Simulation summary

| compound | symmetry | functional | remark | result | lab value |
|---|---|---|---|---|---|
| Sr3LaTe4 | Cmmm | r2SCAN+rVV10 | - | band centre from the Fermi level (filled shells, Te 5p) -3.72 eV | - |
| Ba2AuF6 | No. 64 | r2SCAN shifted to the HSE06 gap | - | onset of direct absorption at 1 per μm 4.23 eV; calculated onset above band gap 1.55 eV; onset of direct absorption at 10 per μm 4.34 eV; direct absorption at 589 nm 0.00 per μm; efficiency of an ideal solar cell 0.5 μm thick by direct absorption 0.0 % | - |
| ordered Cs0.5Rb0.5SnCl3 | No. 15 | r2SCAN+rVV10 | - | energy above hull 63 meV/atom; cohesive energy 3.29 eV/atom; density 2.94 g/cm³; formation energy with spin-orbit coupling -1.640 eV/atom | - |
| RhZnGe | No. 139 | DFT-r2SCAN | - | formation energy -0.34 eV per atom | - |
| Sr5Ag5Zn2 | No. 12 | DFT-r2SCAN | - | permittivity at 633 nm (ε1) -9.9; permittivity at 633 nm (ε2) 10 | - |
| Mn3TiP6Te2O24 | No. 146 | r2SCAN+U | - | net spin moment (with spin-orbit coupling) 5.00 μB per formula unit | - |
| Zr2O(PO4)2 | Cmce | DFT-r2SCAN | - | gap slope with pressure 31.3 meV/GPa; calculated gap slope with log volume -4.97 eV; calculated least direct gap slope with log volume -5.32 eV; hydrostatic bulk modulus 159 GPa | - |
| SrSn2F6 | No. 15 | DFT-r2SCAN | elastically unstable | elastic constant (C11) 45.9 GPa; elastic constant (C12) 27.8 GPa; elastic constant (C13) 12.8 GPa; elastic constant (C22) 63.9 GPa; elastic constant (C23) 16.2 GPa; elastic constant (C33) 25.9 GPa | - |
| rock-salt barium selenide | - | r2SCAN+rVV10 shifted to the HSE06 gap | - | refractive index at long wavelengths 2.19; electronic permittivity 4.78; refractive index at 589 nm 2.31; Abbe number 11; onset of direct absorption at 1 per μm 3.04 eV; calculated onset above band gap 0.23 eV | refractive index = 2.268 (B1, at 589 nm), electronic permittivity = 4.97 (rock-salt) |
| Ni2HfSb | P63/mmc | DFT-r2SCAN | - | volume 15.6 Å³ per atom | - |
| NiRhPt6 | No. 123 | DFT-r2SCAN | - | unscreened plasma energy of free electrons 6.32 eV; least unscreened plasma energy over polarisations 5.77 eV; plasmonic quality −ε1/ε2 at 633 nm 0.74; sunlight absorbed by an opaque piece 22 %; daylight through a 10 nm film 15 %; width of hyperbolic range 0.00 eV | - |
| SrAgIrF6 | P-31c | DFT-r2SCAN | - | electron density of states mass 0.60 m_e; effective density of conduction states at 300 K 1.2e+19 per cm³; distance to the next conduction band 0.64 eV; hole mass 11 m_e; hole density of states mass 18 m_e; effective density of valence states at 300 K 1.9e+21 per cm³ | - |
| L12 NdPt3 | - | DFT-r2SCAN | - | absorption of a small sphere in water (400 to 700 nm) 8.7 μm²/μm³; absorption of a small sphere in water (700 to 1350 nm) 5.8 μm²/μm³ | - |
| CsSrMnS4 | No. 11 | r2SCAN+rVV10 | - | electron density of states mass 1.0 m_e; effective density of conduction states at 300 K 2.7e+19 per cm³; distance to the next conduction band of its spin 0.19 eV; distance to the conduction bottom of the other spin 0.85 eV; hole mass 1.4 m_e; hole density of states mass 1.8 m_e | - |
| Yb5Pb3 | No. 193 | DFT-r2SCAN | - | density 9.89 g/cm³ | - |
| Y2AlSi2 | No. 71 | DFT-r2SCAN | - | unscreened plasma energy of free electrons 4.06 eV; least unscreened plasma energy over polarisations 3.11 eV; lowest plasmon 15.19 eV; sunlight absorbed by an opaque piece 48 %; daylight through a 10 nm film 23 %; width of hyperbolic range 0.00 eV | - |